{"compound": "GeSi₂", "space_group": "C2/m", "system": "neutral vacancy on the Ge sublattice (V_{Ge}), 36-atom host supercell", "method": "DFT (LDA)", "net spin magnetic moment per cell [μ_B]": 0.000, "largest on-site spin moment [μ_B]": 0.000}
{"compound": "cadmium indium selenide", "space_group": "P-42m", "system": "neutral vacancy on the Cd sublattice (V_{Cd}), 28-atom host supercell", "method": "DFT (PBE)", "net spin magnetic moment per cell [μ_B]": 2, "largest on-site spin moment [μ_B]": 0.207}
{"compound": "Y2Sc2InN5", "space_group": "C2/m", "system": "C substituting for N (next to 2 In, 1 Sc and 3 Y), 1 in 15", "method": "r2SCAN+D3(BJ)", "remark": "doubtful", "net spin magnetic moment per cell [μ_B]": 1, "largest on-site spin moment [μ_B]": 0.410}
{"compound": "Ge₃SiO₈", "space_group": "C2", "system": "Al at the Ge position (Al_{Ge}) (site 2 of 2), on 1 of 6 sublattice sites", "method": "DFT (PBE)", "net spin magnetic moment per cell [μ_B]": 1, "largest on-site spin moment [μ_B]": 0.216}
{"compound": "TiSn₂S₆", "space_group": "P-3m1", "system": "neutral vacancy on the Ti sublattice (V_{Ti}), 36-atom host supercell", "method": "PBE+D3(BJ)", "remark": "doubtful: the moment doesn't fit the electron count, so bands are partly filled on this k-mesh", "net spin magnetic moment per cell [μ_B]": 0.638, "largest on-site spin moment [μ_B]": 0.089}
{"compound": "sillimanite (Al₂SiO₅)", "system": "Cr at the Si position (Cr_{Si}), on 1 of 4 sublattice sites", "method": "DFT (r2SCAN)", "net spin magnetic moment per cell [μ_B]": 1.999, "largest on-site spin moment [μ_B]": 1.837}
{"compound": "KCd₄P₃", "space_group": "R-3m", "system": "neutral P antisite on the Cd site (P_{Cd}) (3-fold site), biaxial ε∥ = -3% on (0001), 32 atoms/cell", "method": "DFT (PBEsol)", "remark": "doubtful: the moment doesn't fit the electron count, so bands are partly filled on this k-mesh", "net spin magnetic moment per cell [μ_B]": 0.633, "largest on-site spin moment [μ_B]": 0.098}
{"compound": "SnTi₂S₆", "space_group": "P-3m1", "system": "Bi at the S position (Bi_{S}) (site 1 of 3), 16.7% Bi-doped", "method": "PBE+D3(BJ)", "remark": "doubtful", "net spin magnetic moment per cell [μ_B]": 0.184, "largest on-site spin moment [μ_B]": 0.093}
{"compound": "indium(II) telluride", "space_group": "P6₃/mmc", "system": "Pb at the In position (Pb_{In}), (0001)-oriented, in-plane biaxial strain of -1.2%, 1 of 16 sites doped", "method": "vdW-DF-cx", "remark": "doubtful: the moment doesn't fit the electron count, so bands are partly filled on this k-mesh", "net spin magnetic moment per cell [μ_B]": 0.558, "largest on-site spin moment [μ_B]": 0.077}
{"compound": "Na₃K₂F₅", "space_group": "R-3m", "system": "neutral H interstitial defect (Hᵢ), 30-atom host supercell", "method": "DFT (PBEsol)", "net spin magnetic moment per cell [μ_B]": 1, "largest on-site spin moment [μ_B]": 0.240}
{"compound": "BN", "system": "Si substituting for B in a sheet, under +1.6% of biaxial strain in its plane, 1 in 16", "method": "DFT (LDA)", "net spin magnetic moment per cell [μ_B]": 1, "largest on-site spin moment [μ_B]": 0.755}
{"compound": "MgCdSe₂", "space_group": "P6₃mc", "system": "Br at the Se position (Br_{Se}) (next to 1 Cd and 3 Mg), 25% Br-doped", "method": "DFT (PBE)", "remark": "doubtful", "net spin magnetic moment per cell [μ_B]": 0.151, "largest on-site spin moment [μ_B]": 0.017}
{"compound": "WMo₃S₆Se₂", "space_group": "Pmm2", "system": "Bi at the Se position (Bi_{Se}), on 1 of 4 sublattice sites", "method": "PBE+D3(BJ)", "remark": "doubtful: the moment doesn't fit the electron count, so bands are partly filled on this k-mesh", "net spin magnetic moment per cell [μ_B]": 0.751, "largest on-site spin moment [μ_B]": 0.100}
{"compound": "SnSiO₄", "space_group": "Cmmm", "system": "Bi at the Si position (Bi_{Si}), on 1 of 4 sublattice sites", "method": "DFT (PBEsol)", "remark": "doubtful", "net spin magnetic moment per cell [μ_B]": 0.149, "largest on-site spin moment [μ_B]": 0.034}
{"compound": "titanium(IV) oxide-II", "system": "Nb at the Ti position (Nb_{Ti}), 25% Nb-doped", "method": "DFT (PBE)", "net spin magnetic moment per cell [μ_B]": 1, "largest on-site spin moment [μ_B]": 0.334}
{"compound": "Ga₂AlNP₂", "space_group": "Imm2", "system": "neutral P self-interstitial (Pᵢ), 30-atom host supercell", "method": "mBJ", "net spin magnetic moment per cell [μ_B]": 1, "largest on-site spin moment [μ_B]": 0.287}